Calculated properties

According to AM05, Ti$_2$ReIr$_2$CoAl$_2$ (P$\bar{4}$m2, tetragonal) has a theoretical band gap of 0.00 eV.

According to r²SCAN, hafnium cobalt phosphide (Hf$_4$CoP) (P4/mcc, tetragonal) (ε_[001] = -0.75%, uniaxial) (remark: doubtful) has an energy relative to the unstrained cell of 0.637 meV/atom.

According to r²SCAN, intermetallic LiYbPb (P$\bar{6}$m2, hexagonal) has a formation energy of -0.65 eV/atom.

According to r2SCAN-L, SiGe (P-4m2) (+0.5% biaxial strain in the (100) plane) has a median energy of the optical transitions of 3.739 eV, an energy relative to the unstrained cell of 0.500 meV/atom and a mean in-plane stress, positive in tension of 1.022 GPa.

At the LDA level, C$_4$H$_6$N$_2$S$_3$ (P2$_1$/c, monoclinic) (remark: doubtful: it includes the strain energy of another functional's geometry) shows a formation energy of -0.09 eV/atom.

At the SOGGA11 level, Ni2CuSn (Fm-3m) (+3% uniaxial strain along [110]) shows a density of states within about 0.2 eV of the Fermi level of 0.654 states/eV per atom, a mean Fermi velocity of 5.149 10⁵ m/s, an energy relative to the unstrained cell of 0.640 meV/atom and a uniaxial stress, positive in tension of 0.619 GPa.

At the GW (G₀W₀@PBE) level, indium aluminum sulfide (InAlS$_3$) (R3c, rhombohedral) (under biaxial strain of -1% in the (0001) plane) shows a theoretical band gap of 2.67 eV.

According to PET-MAD-S 1.6 (machine-learned potential), PdAuCu3 (C2/c) has a volume of 13.5 Å³/atom.